Simulation summary

Compound & System & Functional & Remark & Result \\
\hline
a-InZnO (In:Zn = 2:1) & O atom (bonded to 2 In and 2 Zn at 1.98 to 2.19 Å), defect-free, melt-quenched sample 2 & r²SCAN & such values missed their lab check; a learned potential made the glass & ¹⁷O NMR quadrupolar coupling parameter C_Q 2.10 MHz; quadrupolar asymmetry parameter η$_{Q}$ 0.49 \\
a-InZnO (In:Zn = 1:5) & O atom (bonded to 1 In and 3 Zn at 1.96 to 2.22 Å), defect-free, melt-quenched sample 1 & HSE06 on r²SCAN geometries & such values missed their lab check; a learned potential made the glass & ¹⁷O NMR quadrupolar coupling parameter C_Q 1.36 MHz \\